With r²SCAN, we obtain for the (100) surface of Hf2NbO2N3 in Cmcm an E$_{surf}$ of 1.15 J/m². With HSE06, we obtain for La2GeSi3 in Imm2 an atomic volume of 22.2 Å³ per atom. Calculations on wurtz-stannite CdLi$_{2}$GeO$_{4}$ with HISS yield a calculated bandgap energy E$_{g}$ from HISS of 5.11 eV and a calculated HISS minimum direct gap minus fundamental gap of 0.16 eV. Calculations on GaKO$_{2}$ in #122 with r²SCAN+rVV10 yield a formation energy per atom of -2.09 eV per atom. Calculations on the InY$_{3}$N (110) surface in #221 with r²SCAN yield a work function of 2.71 eV. With r²SCAN, we obtain for the PbO (101) surface in #88 (remark: on (101), nearest to O) a dissociative adsorption barrier of gas-phase H$_{2}$ (r2SCAN) of 0.48 eV, a dissociation barrier of adsorbed H$_{2}$ (r2SCAN) of 0.58 eV and a r2SCAN transition-state energy for H$_{2}$ dissociation of 0.48 eV. With r²SCAN+rVV10, we obtain for the (011) surface of TlIn2F7 in Imm2 an E$_{surf}$ of 0.48 J/m². Calculations on the (100) surface of Mo2TeI2 in Cmcm with r²SCAN+rVV10 yield an E$_{surf}$ of 0.12 J/m². Calculations on AgNiAlBr6 in R3 (compare: mixture) with PBEsol yield a volume calculated with the PBEsol functional of 26.10 Å³ per atom, an E$_{form}$ at the PBEsol level of -0.661 eV per atom and a largest magnetic moment on any atom in GGA-PBEsol of 1.36 μ_B. Calculations on BeTe in P42/mnm with HSE06 yield a calculated minimum direct band gap of 2.90 eV. When BeTe (zinc blende, F-43m) is measured, the smallest direct gap is 4.1 eV (300 K, optical reflection). Calculations on Al$_{12}$Ba$_{8}$LiAsO$_{24}$ in #215 with r²SCANh yield a net magnetic moment μ of 0.00 μ_B/atom. Calculations on the Sc$_{4}$GeS$_{2}$ (131) surface in #63 with r²SCAN+rVV10 yield an E$_{surf}$ of 1.25 J/m². With r²SCAN, we obtain for Lu$_{3}$Ba$_{4}$NaH$_{6}$O$_{6}$ in #167 an atomic volume of 15.7 Å³ per atom. With HSE06, we obtain for TaK$_{3}$F$_{8}$ in #186 a calculated energy band gap of 5.80 eV. With r²SCAN, we obtain for Be2Ge2AsP3 in Pc a volumetric mass density of 3.81 g/cm^3, a decomposition energy ΔE$_{d}$ (compound minus competing phases) of 5 meV/atom and a cohesive energy of the solid of 3.86 eV per atom. With r²SCAN+rVV10, we obtain for NbSiSe$_{3}$ in #148 a largest atomic magnetic moment of 1.04 μ_B, a magnetic polarization J of 0.00 T and an energy change from FM to the most stable non-FM ordering of -61 meV per magnetic atom. With r²SCAN+rVV10, we obtain for the GaAuS$_{2}$ (010) surface in #72 an IP of 5.24 eV. With r²SCAN+D4, we obtain for Pr$_{7}$O$_{8}$Te$_{2}$ in #115 an area-normalized exfoliation energy of 86.5 meV Å⁻² and an exfoliation energy without dispersion correction of 79.3 meV Å⁻². Calculations on the Nd$_{6}$O$_{7}$Se$_{2}$ (01$\bar{1}$3) surface in #164 with r²SCAN (remark: on (01−13), C next to Nd, H to Nd and O) yield a dissociative adsorption barrier of gas-phase CH$_{4}$ (r2SCAN) of 0.48 eV, a dissociation barrier of adsorbed CH$_{4}$ (r2SCAN) of 0.69 eV and a r2SCAN transition-state energy for CH$_{4}$ dissociation of 0.48 eV. Calculations on ZrBaN$_{2}$ in #33 with DD-RSH-CAM with spin-orbit coupling yield a calculated DD-RSH-CAM minimum direct gap minus fundamental gap of 0.03 eV. Calculations on PtNiSi in #129 with r²SCAN yield a net magnetic moment μ of 0.00 μ_B/atom. With PBEsol, we obtain for Ba2AlPaO6 in Fm-3m an rms radius of the self-trapped electron of 1.2 angstrom and a maximum atomic displacement around the self-trapped electron of 0.06 angstrom. Calculations on SnFe$_{4}$Se$_{9}$ in #2 with r²SCAN+rVV10, with faces that a learned potential relaxed and DFT didn't yield an energy of formation of a 5 nm nanocrystal based on surface slabs optimised with an ML potential instead of DFT of -0.235 eV per atom. With r²SCAN, we obtain for Cu3SeI2 in Imm2 a net magnetic moment μ of 0.00 μ_B/atom.